First-principles data

## bare Mo(110), reaction [C2H5O]* + Mo(cht)(CO)3 → [C2H5O]Mo(cht)(CO)2* + CO (Mo(cht)(CO)3 = tricarbonyl(cycloheptatriene)molybdenum) at a full inhibitor layer of ethanol (bound by EtOH → C2H5O* + ½ H2; 5.9 per nm²), less one molecule per cell,, 1.54 nm² cell
optB88-vdW//r2SCAN+rVV10 results
remark: not checked against measurements; the reference layer relaxed to a lower form; the separated products may be too high
reaction energy (from the separated reactants to the separated products): 1.08 eV